α-cristobalite SiO2(101) with a single-silanol density of 4.9 nm⁻², band of the symmetric Hf-C stretch of CH bonded to two C and Hf (mixed with the skeletal bend at Hf bonded to five C and three O; one mode per cell) at the reacting site after the step O-Hf(C5H5)(NMe2)(OH)* + H2O → O-Hf(C5H5)(OH)2* + HNMe2 (earlier: HfCp(NMe2)3 binds at O-H and loses NMe2 as HNMe2, then H2O replaces the grafted group's NMe2 with OH, releasing HNMe2), 1.6 nm² per periodic cell by rev-vdW-DF2 (remark: not checked against measurements; the product may have lower forms; less sure, as it couples to atoms that were held) -> surface-normal component of the infrared intensity per cell 10 km/mol
H-terminated Si(100)-(2×1) (one H per dimer atom), band of the antisymmetric stretch of H bonded to Ru and Si (one mode per cell) at the reacting site after the step Si-H* + Ru(EtCp)(dmpd) → Si-Ru(EtCp)* + Hdmpd (dmpd = 2,4-dimethylpentadienyl), 1.2 nm² per periodic cell by PBEsol (remark: not checked against measurements; the product may have lower forms; rough, from few k-points) -> sum of the two in-plane components of the infrared intensity per cell 4.3 km/mol